Relaxed structures from a DFT study of Mg at the Σ9 (114)[1-10] symmetric tilt grain boundary in fcc Ir

They can include metastable forms and reference structures, such as a clean host or a free molecule. Learned potentials proposed many of the starting structures, and made any amorphous part.

A bicrystal and its third vector (Ir199Mg), relaxed in r2SCAN:
200
Lattice="10.8752 0 0 5.4376 11.5349 -0.0122 0 -0.0246 23.2797" pbc="T T T"
Ir 4.757 9.444 0.514
Ir 7.477 9.444 0.513
Ir 10.198 9.444 0.514
Ir 12.915 9.458 0.519
Ir 3.398 4.561 0.557
Ir 6.117 4.556 0.552
Ir 8.837 4.556 0.552
Ir 11.556 4.561 0.557
Ir 0.68 0.22 0.77
Ir 3.399 0.22 0.77
Ir 6.117 0.222 0.767
Ir 8.838 0.222 0.767
Ir 6.12 7.223 1.707
Ir 8.835 7.223 1.707
Ir 11.555 7.226 1.708
Ir 14.274 7.226 1.708
Ir 2.04 2.494 1.796
Ir 4.759 2.491 1.791
Ir 7.477 2.49 1.786
Ir 10.196 2.491 1.791
Ir 6.119 9.691 2.722
Ir 8.836 9.691 2.722
Ir 11.547 9.689 2.729
Ir 14.282 9.689 2.729
Ir 4.759 5.175 2.873
Ir 7.477 5.18 2.875
Ir 10.196 5.175 2.873
Ir 12.915 5.175 2.873
Ir 0.681 0.71 3.389
Ir 3.399 0.71 3.389
Ir 6.121 0.714 3.38
Ir 8.834 0.714 3.38
Ir 4.765 7.762 3.961
Ir 7.477 7.767 3.968
Ir 10.19 7.762 3.961
Ir 12.915 7.763 3.962
Ir 3.399 3.26 4.183
Ir 6.121 3.263 4.178
Ir 8.833 3.263 4.178
Ir 11.556 3.26 4.183
Ir 7.477 10.375 4.9
Ir 10.2 10.372 4.879
Ir 12.915 10.373 4.89
Ir 15.629 10.372 4.879
Ir 3.4 5.837 5.193
Ir 6.113 5.826 5.196
Ir 8.842 5.826 5.196
Ir 11.555 5.837 5.193
Ir 2.04 1.36 5.643
Ir 4.757 1.361 5.624
Ir 7.477 1.359 5.631
Ir 10.198 1.361 5.624
Ir 6.121 8.446 6.215
Ir 8.833 8.446 6.215
Ir 11.552 8.44 6.207
Ir 14.277 8.44 6.207
Ir 2.04 3.892 6.461
Ir 4.762 3.891 6.453
Ir 7.477 3.892 6.46
Ir 10.193 3.891 6.453
Ir 11.55 10.97 7.133
Ir 14.28 10.97 7.133
Ir 6.124 10.978 7.159
Ir 8.83 10.978 7.159
Ir 4.766 6.525 7.482
Ir 7.477 6.507 7.479
Ir 10.189 6.525 7.482
Ir 12.915 6.515 7.476
Ir 6.113 1.942 7.913
Ir 8.842 1.942 7.913
Ir 3.403 1.963 7.901
Ir 11.552 1.963 7.901
Ir 4.772 9.048 8.517
Ir 10.182 9.048 8.517
Ir 12.915 9.04 8.51
Ir 7.477 9.053 8.529
Ir 3.407 4.587 8.622
Ir 6.116 4.569 8.628
Ir 8.839 4.569 8.628
Ir 11.548 4.587 8.622
Ir 4.786 0.051 9.441
Ir 10.168 0.051 9.441
Ir 7.477 0.083 9.47
Mg 2.04 0.17 9.689
Ir 3.4 7.117 9.815
Ir 6.117 7.1 9.817
Ir 8.838 7.1 9.817
Ir 11.554 7.117 9.815
Ir 4.743 2.73 10.022
Ir 7.477 2.731 10.019
Ir 10.212 2.73 10.022
Ir 2.04 2.82 10.032
Ir 6.088 9.609 10.806
Ir 8.867 9.609 10.806
Ir 11.562 9.659 10.777
Ir 14.268 9.659 10.777
Ir 6.117 4.833 11.18
Ir 8.838 4.833 11.18
Ir 3.405 4.865 11.18
Ir 11.55 4.865 11.18
Ir 3.382 1.929 12.098
Ir 11.572 1.929 12.098
Ir 6.112 2.021 12.131
Ir 8.843 2.021 12.131
Ir 4.76 6.95 12.207
Ir 10.194 6.95 12.207
Ir 7.477 6.971 12.182
Ir 12.915 6.981 12.191
Ir 10.199 11.237 12.429
Ir 15.631 11.237 12.429
Ir 12.915 11.264 12.418
Ir 7.477 11.165 12.486
Ir 2.04 4.26 13.316
Ir 4.757 4.263 13.326
Ir 7.477 4.255 13.328
Ir 10.198 4.263 13.326
Ir 6.115 8.987 13.478
Ir 8.84 8.987 13.478
Ir 11.556 9.002 13.456
Ir 14.273 9.002 13.455
Ir 2.04 1.795 14.334
Ir 4.751 1.8 14.342
Ir 7.477 1.796 14.346
Ir 10.204 1.8 14.342
Ir 3.396 6.302 14.511
Ir 6.118 6.301 14.512
Ir 8.836 6.301 14.512
Ir 11.559 6.302 14.511
Ir 10.2 10.78 15.04
Ir 12.915 10.782 15.034
Ir 15.63 10.78 15.04
Ir 7.477 10.776 15.081
Ir 3.397 3.722 15.582
Ir 6.117 3.72 15.587
Ir 8.837 3.72 15.587
Ir 11.557 3.722 15.582
Ir 4.754 8.218 15.826
Ir 7.477 8.211 15.832
Ir 10.2 8.218 15.826
Ir 12.915 8.221 15.825
Ir 0.682 1.118 16.522
Ir 3.397 1.118 16.522
Ir 6.115 1.118 16.52
Ir 8.84 1.118 16.52
Ir 4.757 5.647 16.832
Ir 7.477 5.646 16.832
Ir 10.198 5.647 16.832
Ir 12.915 5.647 16.832
Ir 6.114 10.123 17.271
Ir 8.84 10.122 17.271
Ir 11.557 10.122 17.267
Ir 14.273 10.122 17.267
Ir 2.04 3.053 17.841
Ir 4.758 3.052 17.842
Ir 7.477 3.052 17.843
Ir 10.196 3.052 17.842
Ir 6.116 7.59 18.102
Ir 8.838 7.59 18.102
Ir 11.556 7.591 18.103
Ir 14.274 7.591 18.103
Ir 2.04 0.522 18.776
Ir 4.759 0.52 18.773
Ir 7.477 0.519 18.769
Ir 10.195 0.52 18.773
Ir 3.399 4.974 19.12
Ir 6.118 4.975 19.12
Ir 8.837 4.975 19.12
Ir 11.556 4.974 19.12
Ir 4.757 9.537 19.548
Ir 7.477 9.538 19.546
Ir 10.198 9.537 19.548
Ir 12.915 9.537 19.549
Ir 6.117 2.447 20.149
Ir 8.837 2.447 20.149
Ir 3.399 2.447 20.152
Ir 11.556 2.447 20.152
Ir 4.758 6.908 20.278
Ir 7.477 6.909 20.277
Ir 10.197 6.908 20.278
Ir 12.915 6.91 20.279
Ir 6.118 11.397 21.085
Ir 8.836 11.397 21.085
Ir 11.554 11.398 21.082
Ir 14.275 11.398 21.082
Ir 4.758 4.365 21.462
Ir 7.477 4.363 21.464
Ir 10.197 4.365 21.462
Ir 12.915 4.361 21.466
Ir 6.117 8.755 21.66
Ir 8.837 8.755 21.66
Ir 11.556 8.755 21.663
Ir 14.274 8.755 21.663
Ir 2.04 1.789 22.407
Ir 4.758 1.79 22.404
Ir 7.477 1.789 22.402
Ir 10.196 1.79 22.404
Ir 4.759 6.643 22.827
Ir 7.477 6.642 22.825
Ir 10.196 6.643 22.827
Ir 12.915 6.643 22.827
